Simulation summary

B19′ ZrCu martensite
functional: r2SCAN
volume: 17.4 Å³ per atom

In31MoO32 (space group No. 107)
functional: r2SCAN
volume: 18.2 Å³ per atom

AgCd2InS4 (space group Cm)
functional: HSE06+D3
volume: 24.1 Å³ per atom

tin(II) tetraborate (space group No. 31)
functional: PBEsol
volume: 8.5 Å³ per atom

MgZn4Fe4Rh3O16 (space group No. 12)
functional: HSE06
volume: 10.7 Å³ per atom

Ba3Bi2Te2S4 (space group No. 166)
functional: vdW-DF-cx
volume: 31.5 Å³ per atom

Gd3ZnO (space group No. 221)
functional: r2SCAN
volume: 21.8 Å³ per atom

hafnium monoboride (space group No. 63)
functional: r2SCAN
volume: 12.9 Å³ per atom

NiBe8Ge3Si4P16 (space group No. 82)
functional: r2SCAN
volume: 16.9 Å³ per atom

CuBe2GaTe4 (space group No. 121)
functional: r²SCAN+rVV10
volume: 24.7 Å³ per atom

La8Ti7Sb8SiO48 (space group P312)
functional: HSE06
volume: 13.4 Å³ per atom

AgBi4Te7 (space group No. 164)
functional: r²SCAN+rVV10
volume: 32.9 Å³ per atom